First-principles data

DFT (r2SCAN) predicts that B2EuF2O3 [P63cm, #185] has a formation energy per atom of -3.13 eV per atom.

DFT-PBE predicts that intermetallic Zr2Ni [Fddd, #70] has a mass density of 7.22 g/cm3, an energy relative to the most stable decomposition products of 6 meV per atom, an E_coh of 6.05 eV per atom and a DOS at E_F of 1.12 per eV per atom. In the lab, Zr2Ni (I4/mcm) shows a density of 7.234 g/cm³ (single crystal, 293 K).

DFT-PBE predicts that intermetallic Fe2CoNi [Fm-3m, #225] has a volume of 11.6 A^3/atom.

DFT (r2SCAN) gives RhRuO4 (rhodium ruthenium oxide) [Cmmm, #65] a formation energy per atom of -1.11 eV per atom.

DFT (r2SCAN) gives Rb4Cu2Fe4O9 (rubidium copper iron oxide) [C2, #5] a magnetization M of 0.00 μB/atom.

DFT-PBE predicts that BaBr3Ca2I3 [P2/m, #10] has a mass density of 2.65 g/cm3, an energy relative to the most stable decomposition products of 41 meV per atom and an E_coh of 3.42 eV per atom.

r2SCAN+rVV10 gives Li2CaC (lithium calcium carbide) [Fm-3m, #225] a formation energy per atom of 0.46 eV per atom.

DFT (r2SCAN) gives Hg3MnSe4 (mercury manganese selenide) [Pmn21, #31] a formation energy per atom of -0.42 eV per atom.

PBEsol, fully quasi-harmonic gives NaHoO2 [R-3m] a fully quasi-harmonic average linear thermal expansivity at room temperature using the PBEsol functional of 17.0 ×10⁻⁶ K⁻¹.

DFT (r2SCAN) gives ZrNi4Sb (zirconium nickel antimonide) [F-43m, #216] a rigidity modulus of 59 GPa and an E of 160 GPa.

DFT (r2SCAN) predicts that ZrNbCo2H6 (zirconium niobium cobalt hydride) [Amm2, #38] has a volume of 7.5 A^3/atom.

DFT (r2SCAN) gives InGaTe2 (indium gallium telluride) [P63mc, #186] a r2SCAN electronic dielectric constant of 7.95.

DFT (r2SCAN) predicts that Na2RuF6 (sodium ruthenium fluoride) [P-31m, #162] has a formation energy per atom of -2.51 eV per atom.

DD-r2SCANH with spin-orbit coupling predicts that Na2Sn3O7 (sodium tin oxide) [C2/m, #12] has a minimum direct energy gap less the fundamental gap with the dielectric-dependent hybrid DD-r²SCANH of 0.00 eV.

r2SCAN+rVV10 gives intermetallic Pr3TiBi5 [P63/mcm, #193] (remark: 4f moments left out) a magnetization M of 0.00 μB/atom.

DFT (r2SCAN) gives Li7CuF9 (lithium copper fluoride) [P1, #1] (remark: the magnetic order is undecided) a FM stabilisation energy against the most favourable competing order of 0.0 meV per magnetic atom.